Simulation summary

| formula | space group | system | functional | remark | result |
|---|---|---|---|---|---|
| clean W(110) | - | HfCl4 adsorbed, surface cell area 1.13 nm², p = 10 Pa | transition-state theory on rev-vdW-DF2//r2SCAN+rVV10 | this method missed its lab check on desorption | log10 θ$_{eq}$ of the intact molecule at 250 °C, neglecting reactions 0.0 |
| antifluorite dirhodium phosphide | - | grain-boundary-free, perfectly rough surfaces (p = 0), orientationally averaged | RPBE + a Boltzmann size-effect model | not checked against measurements; its bulk resistivity comes from a calculation that missed its lab check | thin-film resistivity at 295 K and 5 nm thickness 12.8 μΩ cm; thin-film resistivity at 295 K and 10 nm thickness 8.89 μΩ cm; thin-film resistivity at 295 K and 20 nm thickness 6.69 μΩ cm; thin-film resistivity at 295 K and 50 nm thickness 5.27 μΩ cm |
| amorphous indium gallium oxide (In:Ga = 1:5 in atomic ratio) with interstitial hydrogen | - | S3 (180-atom structural model) | DD-PBE0 + transition-state theory with r2SCAN prefactors | a learned potential made the glass; the activation energy is too high, to judge by measurements; the highest saddle's energy is only estimated | activation energy for defect diffusion (charge +1, 100–400 °C) 1.71 eV; log₁₀(D₀ / cm² s⁻¹) for charge state +1, 100–400 °C -0.2 |
| Ni_6/TiN(100) (clean surface) | - | lowest-energy non-flat-lying structure | r2SCAN+rVV10 | - | minimum Ni–Ni distance within the cluster 2.28 Å; shortest distance to a surface N atom 1.82 Å; total Bader charge of the cluster -0.59 e; Hirshfeld net spin population N↑ − N↓ of the cluster 2.1 μ_B; cluster/support interaction energy with the isolated cluster kept at its adsorbed geometry (positive for attraction) 8.71 eV |
| gaseous [LiH]2 | - | name: lithium hydride dimer | ωB97M-V//ωB97X-D3(BJ) | - | H 1s character of the orbital vacated on vertical ionization 95 %; fraction of the orbital vacated by vertical ionization not spanned by the occupied free-atom shells 5 %; root-mean-square radius of the orbital emptied on vertical ionisation 1.8 Å |
| isolated Al adatom on tetragonal D0_22 Al$_{3}$Hf(112) with Al termination | - | topmost atoms moved to the most favorable positions found, as-cut periodicity retained | DFT-r2SCAN | this method missed its lab check on pure metals' adatoms; uses lower magnetic states in which it wasn't relaxed | migration barrier parallel to [11$\bar{1}$] 0.96 eV; E$_{f}$ + E$_{m}$, diffusion ∥ [11$\bar{1}$], stoichiometric, 300 °C 1.50 eV; activation energy for migration across [11$\bar{1}$] 0.82 eV; diffusion activation energy Q = E$_{f}$ + E$_{m}$ across [11$\bar{1}$], stoichiometric crystal at 300 °C 1.36 eV |
| amorphous In-Ga-Zn oxide (In:Ga:Zn = 1:2:1) | - | Ga atom (with a share of the trapped electrons; neighbours O at 1.88, 1.91, 1.98 and 2.15 Å; nearest metal In at 2.79 Å; 3.64 Å from the defect) at interstitial H (charge -1; as a hydroxyl; nearest metals Zn at 2.5 Å, Zn at 2.5 Å, Zn at 2.5 Å, Ga at 3.2 Å and Ga at 3.2 Å) | DFT-r2SCAN | such values missed their lab check; a learned potential made the glass; metals trap two of the electrons, and in HSE06 such forms are almost never as stable as charge +1; includes a lasting rearrangement of the glass; the sign means little, as η is near 1 | ⁷¹Ga C_Q 10.3 MHz; quadrupole asymmetry parameter η 0.93 |
| reaction Ti(CH3)2Cp2* → Ti(CH2)(CH3)Cp2* + H* on Si-terminated C49-TiSi2(021) (axes a < c < b) | - | - | RPBE//rev-vdW-DF2 | this method puts whole depositions too far uphill | reaction energy E$_{rxn}$, non-interacting separate adsorbates -0.16 eV |
| charge-compensated Mn-doped tetragonal ZrO$_{2}$ (P42/nmc) with Mn on 6.25% of cation sites and vacancies on 3.12% of O sites | - | relaxed lattice parameters and positions (zero stress), one Zr$_{30}$Mn$_{2}$O$_{62}$ SQS, no configurational averaging | DFT-HSE06 | not checked against measurements | smallest pseudocubic lattice constant 5.082 Å; length of the middle pseudocubic axis 5.083 Å; longest pseudocubic lattice parameter 5.172 Å |
| clean Co(0001) | - | full inhibitor layer of (dimethylamino)trimethylsilane (bound by SiMe3(NMe2) → SiC5H14N* + ½ H2), 2.0 molecules per nm² in a 1.47 nm² surface cell | RPBE//r2SCAN+rVV10 | r2SCAN+rVV10 missed its lab check on layers' densities and losses | mean reaction energy, ΔE$_{rxn}$, per molecule 1.31 eV; ΔE$_{rxn}$ for re-adsorbing the most weakly bound molecule 1.55 eV |
| Rh | Fm-3m | under a constant hydrostatic pressure of 4 GPa, in shear on (111) along [11-2], other stresses relaxed, stress and strain counted from the hydrostatic state | DFT-r2SCAN | - | stiffness of the softest long-wavelength acoustic mode at a shear strain of 12.2% 30.6 GPa |
| beta-silicon nitride | - | phosphorus substituting for silicon, charge-state-specific ground-state geometry | DFT-HSE06 | not checked against measurements | change in defect formation energy at -1.5% volumetric strain under hydrostatic deformation, charge state +1, Fermi level at the VBM -75 meV; change in defect formation energy at +1.5% volumetric strain under hydrostatic deformation, charge state +1, Fermi level at the VBM 73 meV; strain-induced shift in formation energy under -2% in-plane biaxial strain on (001), q = +1, E$_{F}$ = E$_{VBM}$ -122 meV; strain-induced shift in formation energy under +2% in-plane biaxial strain on (001), q = +1, E$_{F}$ = E$_{VBM}$ 117 meV; formation energy at -1% strain under [100] uniaxial stress relative to the unstrained crystal, charge state +1, energetically most favourable orientation, Fermi level at the valence band maximum -22 meV; formation energy at +1% strain under [100] uniaxial stress relative to the unstrained crystal, charge state +1, energetically most favourable orientation, Fermi level at the valence band maximum 10 meV |
| amorphous In-Ga-Zn oxide (In:Ga:Zn = 4:2:3) | - | In atom (bonded to 4 O; 3.39 Å from the defect) at an O vacancy holding one H (charge +1; as H on metal; the missing O was bonded to 2 In and 2 Zn; nearest metals In at 2.0 Å, Zn at 2.2 Å, In at 2.3 Å, Zn at 2.6 Å and In at 3.4 Å) | HSE06 on r2SCAN geometries | such values missed their lab check, which had only other elements; a learned potential made the glass | ¹¹⁵In quadrupolar coupling constant C_Q -363 MHz |
| monolayer WSe$_{2}$ sandwiched between two MoSe$_{2}$ monolayers in the AbA CaC AbA configuration | - | sites labeled bottom to top, uppercase for anions and lowercase for cations, strained to the same lattice parameter | HSE06-D3(BJ) on r2SCAN+rVV10 geometries | not checked against measurements | Δφ (electrostatic potential in vacuum, above minus below) 0.0 mV; out-of-plane dipole moment per unit area P_2D (positive upward) 0.000 pC/m |
| Hf$_{0.5}$Zr$_{0.5}$O$_{2}$:Sm (12.5 cat%) in the monoclinic P21/c phase with compensating V_O on 3.12% of sites | - | relaxed lattice parameters and positions (zero stress), one Hf$_{14}$Zr$_{14}$Sm$_{4}$O$_{62}$ SQS, no configurational averaging | DFT-HSE06 | not checked against measurements | smallest pseudocubic lattice constant 5.195 Å; length of the middle pseudocubic axis 5.229 Å; longest pseudocubic lattice parameter 5.348 Å |
| reaction As(SiH$_{3}$)$_{3}$(g) + e⁻ → As(SiH$_{3}$)$_{2}$⁺(g, rearranged) + SiH$_{3}$(g) + 2e⁻ | - | - | PBE0-D3(BJ)//ωB97X-D3(BJ) | not checked against measurements | thermodynamic threshold (T = 0 K) 10.78 eV |
| cleavage of chlorine from surface-bound Nb(CH$_{3}$)Cl, with Nb(CH$_{3}$) and Cl both staying adsorbed, on NbSi$_{2}$(10$\bar{1}$2) terminated by silicon | - | - | optB88-vdW//rev-vdW-DF2 | this method puts whole depositions too far uphill | reaction energy E$_{rxn}$, non-interacting separate adsorbates 0.31 eV |
| ordered Ge$_{0.25}$Si$_{0.75}$ | P$\bar{4}$m2, no. 115 | potassium substituting for germanium, ordered phase of the alloy | DD-RSH-CAM | a charge may not be stable; this method missed its lab check | (1+/0) charge transition level above the VBM 0.45 eV; (1+/0) charge transition level below the CBM 0.44 eV; (0/1-) charge transition level above the VBM 0.51 eV; (0/1-) charge transition level below the CBM 0.38 eV |
| single Co adatom on 3% biaxially tensile-strained Cu(111) | - | - | DFT-PBEsol | not checked against measurements | E$_{d}$ (hopping, easiest direction) 0.051 eV |
| wurtzite-type AlN with magnesium substituted on 8.33% and hafnium on 8.33% of the cation sites | - | (0001) monodomain film, in-plane biaxial strain 0%, a single quasi-random Al$_{40}$Mg$_{4}$Hf$_{4}$N$_{48}$ configuration | DFT-r2SCAN | not checked against measurements | e33 1.85 C m⁻²; e31 -0.64 C m⁻²; e15 -0.29 C m⁻²; clamped-film piezoelectric coefficient e$_{31}$,f -1.33 C m⁻² |
| amorphous Nb$_{2}$O$_{5}$ network | - | reaction Nb-O + H2O → Nb-OH + H-O of one molecule with one Nb-O bond, a single typical 2 Å bond between the attacked Nb (bound to 6 O) and the leaving O (bound to 2 Nb, bond angle 163°) | PBE0-D3(BJ) on r2SCAN+rVV10 geometries | the same calculation in r2SCAN+rVV10 missed its lab check on reaction energies; a learned potential made the glass; other bonds change too; the search is unsure in glasses with a metal; the attacked bond doesn't fully break | energy of the product minus that of the free molecule plus the empty glass 0.42 eV |
| In-Zn-O in the amorphous phase (In:Zn at. ratio 1:3) | - | In atom (neighbours O at 2.08, 2.09, 2.15, 2.16 and 2.33 Å; nearest metal Zn at 3.11 Å; 3.46 Å from the defect) at interstitial H (charge 0; as H on metal; nearest metals Zn at 1.7 Å, Zn at 1.8 Å, Zn at 2.5 Å, Zn at 2.8 Å and Zn at 2.8 Å) | HSE06 on r2SCAN geometries | a learned potential made the glass; the structure isn't a minimum in HSE06; this method's Ga and In couplings were 30 to 70% too small in two measured radicals; the isotropic part lacks core polarization; this form is never the stable one in HSE06 | ¹¹⁵In isotropic hyperfine coupling constant -32.8 MHz; ¹¹⁵In hyperfine coupling tensor principal component (smallest in magnitude) -32.3 MHz; ¹¹⁵In HFCC (intermediate-magnitude principal component) -32.7 MHz; A$_{max}$(¹¹⁵In) (hyperfine principal value of largest magnitude) -33.3 MHz |
| HfCl$_{4}$ on NH$_{2}$/H-terminated Si(100)-(2×1), one of each per dimer, with the NH$_{2}$ groups all on one side of the dimer row | - | intact molecule, surface coverage 0.85 nm^-2 | HSE06-D3//r2SCAN+rVV10 | not checked against measurements | energy of adsorption, negative when adsorption is favorable -2.00 eV |
| gas-phase DI channel e⁻ + HN$_{3}$ → 2e⁻ + NNN⁺ + H | - | parent molecule: hydrazoic acid | ωB97M-V//ωB97X-D3(BJ) | - | thermodynamic threshold (T = 0 K) 14.68 eV |